First-principles data

TASK on r²SCAN+rVV10 geometries predicts that Te-substituted 2H-MoS2 (P63/mmc, 6.25% of the S sublattice, 2.3×10²¹ dopants/cm³) (layered crystal in bulk form, neutral dopant superlattice, r2SCAN+rVV10 cell parameters of the undoped host, SOC excluded) (remark: the same calculation in HSE06 missed its lab check; other states lie between the host-like edges; the band edge that is followed isn't the host's outermost in this method) has a theoretical ΔEg on doping (host-like band edges) of -0.130 eV.
r2SCAN gives an In atom (bonded to 5 O; 3.16 Å from the defect) at an O vacancy (charge +2; the missing O was bonded to 3 In; nearest metals In at 2.4 Å, In at 2.5 Å, In at 3.0 Å, Zn at 3.1 Å and In at 3.2 Å) in amorphous mixed oxide of indium, gallium and zinc in the atomic proportions 3:1:1 (remark: not checked against measurements; a learned potential made the glass; without the cell's charged background, about 0.2 eV higher per unit of positive charge; with the core hole its sign may differ) an In 1s BE shift (initial state only) vs. mean In BE of the defect-free film of 0.35 eV and an In 1s BE shift (initial state only, same atom, defective minus pristine) of 0.04 eV.
HSE06 ΔSCF on r²SCAN+rVV10 geometries gives a C atom (in CH3O3S; bonded to 3 H and S) of the adsorbed product of the step OH* + MeSO3H → O3SMe* + H2O on hydroxylated rutile SnO2(110) with surface densities of 4.7 terminal and 4.7 bridging OH per nm² (areal coverage of 0.78 per square nanometer) (remark: its lab check passed, but had no case like this; the product may have lower forms) a C 1s BE (vs. E_vac of the adsorbate-free surface, one-point calibration to experiment) of 290.77 eV.
RPBE on r²SCAN geometries gives Re on Si's site in TiSi (Pnma) (remark: not checked against measurements) a solution energy of Re relative to bulk Re and bulk Si of 2.30 eV.
r²SCAN+rVV10 predicts that the reaction NH2(g) + H* → NH3(g) (abstraction by a radical) at a surface C atom on H-covered diamond(001)-2×1 (1.01 nm² cell) has a Bader partial charge of the reacting carbon atom at the transition state of -0.11 e, a Bader partial charge of the reacting hydrogen atom at the transition state of 0.24 e and a Bader partial charge of the reacting nitrogen atom at the transition state of -0.89 e.
r2SCAN predicts that a Ga atom (bonded to 4 O; 3.54 Å from the defect) at an O vacancy (charge 0; the missing O was bonded to 3 Ga; nearest metals Ga at 1.4 Å, Ga at 1.6 Å, Ga at 2.0 Å, Zn at 3.4 Å and Ga at 3.5 Å) in amorphous Ga-Zn-O with Ga:Zn = 2:1 (remark: not checked against measurements; a learned potential made the glass; with the core hole its sign may differ) has a Ga 1s BE shift (initial state only) vs. mean Ga BE of the defect-free film of 0.11 eV and a Ga 1s BE shift (initial state only, same atom, defective minus pristine) of 0.02 eV.
transition-state theory on RPBE//r²SCAN+rVV10 predicts that the reaction N2H4(g) + C2H5* → N2H3* + C2H6(g) (exchange with a surface group; the molecule's H atom bonds to the surface group's C atom, and the rest of the molecule stays on the surface) at a surface Ga atom on H/GaN(0001), with the reaction site excluded from the H coverage (H-covered to 0.75 monolayer, next to an H-covered Ga, 1.05 nm² periodic surface cell) (remark: not checked against measurements; the barrier may be largely the molecule's release from another site) has a log10 r (r in s⁻¹ per free site), from the gas phase at 1 Torr and 700 °C of -0.4, a log10 r (r in s⁻¹ per free site), from the gas phase at 1 Torr and 900 °C of 0.0, a log10 r (r in s⁻¹ per free site), from the gas phase at 1 Torr and 1100 °C of 0.3, a common logarithm of the rate constant in s⁻¹ for the adsorbed reactant to cross the barrier at 700 °C of 6.4, a common logarithm of the rate constant in s⁻¹ for the adsorbed reactant to cross the barrier at 900 °C of 7.5 and a common logarithm of the rate constant in s⁻¹ for the adsorbed reactant to cross the barrier at 1100 °C of 8.3.
binary-encounter-Bethe (BEB) theory on G0W0 levels//ωB97X-D3(BJ) gives gaseous SiH2(nBu) (name: butyldihydridosilicon) (remark: not checked against measurements) a Maxwellian electron-impact ionization rate coefficient at Te = 2 eV of 5.2e-16 m³/s, a Maxwellian electron-impact ionization rate coefficient at Te = 3 eV of 3.8e-15 m³/s, a Maxwellian electron-impact ionization rate coefficient at Te = 5 eV of 2.4e-14 m³/s and a Maxwellian electron-impact ionization rate coefficient at Te = 10 eV of 1.2e-13 m³/s.
HSE06 gives carbon at the aluminum position adjacent to magnesium at the aluminum position in alpha-Al2O3 (charge -1, spin 1/2, about C1 symmetry, nucleus: Al with 6 O at 1.82 to 2.12 Å, 3.18 Å from the atom with the most spin) an e²qQ/h of ²⁷Al of 5.45 MHz, an EFG asymmetry parameter η of 0.31, a local spin population from Voronoi analysis of 0.010 electrons, an integrated s spin density inside the atomic PAW sphere of 0.002 electrons, a PAW-sphere p spin population of the atom of 0.003 electrons and a Nd↑ − Nd↓ in the atom's PAW sphere of 0.001 electrons.
B3LYP-D4/C-PCM predicts that the TS of H3O⁺-assisted aqueous acid hydrolysis of the Sc–N bond in the ScCl2(H2O)–NHSc(OH)2(H2O) cluster model of ScN (3 further explicit waters, etchant at 1 mol/L, hydrolysis; at this point: Sc-N breaks and 2 H transfers) has a Sc-N bond distance (bond to the leaving group) of 2.995 Å and a magnitude of the imaginary vibrational frequency of 151 cm^-1.
B3LYP-D4/C-PCM predicts that the first intermediate in the aqueous cleavage of the Si-O bond of SiF3-OGa(OH)2(H2O) (a cluster model of a silicate of Ga) by HF2⁻ (3 further explicit waters, etchant at 1 mol/L, associative path; at this point: adduct) has a Si-O bond distance (bond to the leaving group) of 1.627 Å.
binary-encounter-Bethe (BEB) theory on G0W0 levels//ωB97X-D3(BJ) gives gaseous SiH3(Me-amd) (name: (N,N'-dimethylacetamidinato)silane) (remark: not checked against measurements) a total ionisation cross section σ_ion for 70 eV electrons of 20.1 Å², a total ionisation cross section σ_ion for 100 eV electrons of 19.4 Å², a total ionisation cross section σ_ion for 200 eV electrons of 15.2 Å², a total ionisation cross section σ_ion for 500 eV electrons of 8.85 Å² and a total ionisation cross section σ_ion for 1000 eV electrons of 5.34 Å².
RPBE ΔSCF on r²SCAN+rVV10 geometries predicts that a surface Si atom (bonded to 3 Co and 2 Si, and to In of the adsorbate; level with the adsorbate-free surface's top heavy atom; one of 2 alike) beside reacted InMe3 (split into CH3In (on Co and Si), CH3 (on Co and Si) and CH3 (on Si)) on bare CoSi2(111), ending in a Si-Co-Si trilayer (coverage 0.91 per nm²) (remark: its lab check passed, but had no case like this; other products may be lower) has a Si 2p3/2 core-level binding energy (CLBE, Fermi-level reference, aligned to one measured peak) of 98.92 eV and a ΔBE(Si 2p3/2) vs. the substrate peak of -0.58 eV.
RPBE on rescaled r²SCAN geometries predicts that a free-standing 0.71 nm thick (111) film of Au (Fm-3m) (3 atomic layers, with 6.8 O atoms/nm² adsorbed in an ordered layer on the top face) (remark: not checked against measurements; partly reconstructed from the ideal cut) has an E_ads per O atom (vs. ½ O2, negative = exothermic, ZPE excluded) of 0.40 eV.
r2SCAN predicts that W grain boundary diffusion along the Σ9 (221)[1-10] symmetric tilt boundary in fcc Rh (remark: this method missed its lab check) has an Arrhenius activation energy for diffusion along [1-10], including any point-defect formation term of 2.56 eV, an Arrhenius activation energy for diffusion along [11-4], including any point-defect formation term of 2.66 eV, a change in diffusion activation energy from bulk to boundary (direction of lowest activation energy) of -1.62 eV and a Qgb − Qv + E_seg (minimum over directions, E_seg < 0 for segregation) of -1.78 eV.
HISS gives an O vacancy with 2 La in place of 2 Hf beside it near the interface of amorphous HfO2 on monolayer WS2 (1.1 angstroms inside the HfO2 (amorphous) from interface 1) (remark: one site in one model; shallow levels aren't counted; a nearby site is lower; a lower state of another sort isn't counted) a q_stable at EF = EV(monolayer WS2) of 2 e and a ground-state defect charge q with εF at the monolayer WS2 conduction-band minimum of 0.00 e.
RPBE on r²SCAN geometries predicts that beryllium diffusing by the vacancy mechanism in NiAl (#221) (occupying the Al lattice site, associated with a missing Al atom) (remark: not checked against measurements; an upper bound; activation energies built on it missed their lab check) has a migration barrier in all three dimensions of 1.77 eV and an E_saddle,max (solute hops) − E_min (solute–vacancy pair) of 1.61 eV.
r²SCAN on HSE06 geometries gives niobium at the hafnium position adjacent to scandium at the hafnium position in monoclinic HfO2 (#14) (charge +1, spin 1/2, about C1 symmetry, nucleus: Nb with 7 O at 1.88 to 2.28 Å, part of the defect, 4.27 Å from the atom with the most spin) a local spin population from Voronoi analysis of -0.001 electrons.
LAK on r²SCAN geometries predicts that GaN in the P63mc structure containing 6.1×10²⁰ fluorine impurities per cubic centimeter on 1.39% of the nitrogen lattice positions (periodic array of neutral dopants, undoped r2SCAN lattice, site symmetry m, no SOC) (remark: not checked against measurements; another form is close in energy, and other methods may prefer it) has a theoretical average in-gap impurity band energy relative to the VBM of 1.38 eV, a theoretical energy of the in-gap impurity band bottom with respect to the valence band edge of 1.24 eV, a theoretical upper edge of the in-gap impurity band relative to the VBM of 1.42 eV, an in-gap impurity band filling of 100 %, a F contribution to the impurity band in the band gap of 8 % and a degree of localisation of the in-gap impurity band on the atoms neighbouring F of 42 %.
ωB97M-V/C-PCM//B3LYP-D4 gives the aqueous cleavage of the Si-O bond of Si(OH)2-O in the ring Si(OH)2O(SiH2O)4 (a cluster model of SiO2) by HO2⁻ (keeping its O-O bond) (with 3 extra explicit water molecules and 1 M etchant, via an associative route) (remark: this method missed its lab check) a ΔG(separated reactants → reactant complex) at 25 °C of -24.0 kJ mol⁻¹, a Gibbs free energy change at 25 °C from the separated reactants to transition state 1 (Si-O bond-forming step) of 12.4 kJ mol⁻¹, a relative Gibbs energy of the intermediate adduct (25 °C, separated reactants taken as zero) of -18.3 kJ mol⁻¹, a Gibbs free energy of TS2 (Si–O bond cleavage) relative to the separated reactants at 25 °C of 30.6 kJ mol⁻¹ and a product-complex free energy at 25 °C, referenced to the free reactants of -6.1 kJ mol⁻¹.
r²SCAN molecular dynamics gives the recoil ejection of SiH3 from the surface of Si(100)-(2×1):H surface (initially one H per dimer atom) with HCl added at a coverage of 5.1 nm⁻² (single trajectory, recoil energy 4.047 eV, whole SiH3 group kicked along the outward surface normal, 1 Si–Si bond to the surface, group's Si atom 2.39 Å below the topmost atom, 1.18 nm² cell, 0 K) a sphere-integrated magnetic moment on the SiH3 fragment after 195.81 fs of 0.33 μB, a sphere-integrated magnetic moment on the SiH3 fragment after 241.3 fs of 0.33 μB and a sphere-integrated magnetic moment on the SiH3 fragment after 280.9 fs of 0.33 μB.
DD-RSH-CAM predicts that antimony at the germanium position in ordered GeSe0.75S0.25 (#2) (ordered alloy, Wyckoff position 2i with 1 S and 2 Se neighbors at an average distance of 2.53 Å) has a distance between Sb and its nearest neighbor S in the +1 charge state of 2.50 Å, a Sb off-site displacement, q = +1 of 0.05 Å, a distance between Sb and its nearest neighbor Se in the -1 charge state of 2.66 Å and a Sb off-site displacement, q = -1 of 0.42 Å.
HISS predicts that C on O's site in hexagonal La2O3 (P-3m1) (net spin 1 μB at charge +5 and 0 μB at charge +4, in a metastable form at charge +4) (remark: one charge is never the lowest (negative U); an unsure charge correction; such values missed their lab check) has a vertical emission energy for recombination of a conduction band electron with the defect in charge state +5 of 1.29 eV and a vertical optical ionization energy, electron to the conduction band, initial charge state +4 of 4.64 eV.
HSE06 predicts that Cl_i in a-Ga-Zn-O (Ga:Zn = 1:1) (site mean, EF set to the CBM, μ = ½E(Cl2)) (remark: a learned potential made the glass; not checked against measurements) has an E^f (q = -1) of -1.35 eV.